Computed values

BiSn3In (P21/m), (010) facet, thickness t = 6.0 Å
functional: MS-PBEl
electron work function: 3.82 eV

BiNiAu (F-43m), Al_Ni, 1-in-8 replacement
functional: HSE06
remark: doubtful
D(E) averaged from about 0.4 eV below to about 0.4 eV above E_F: 0.361 states/eV per atom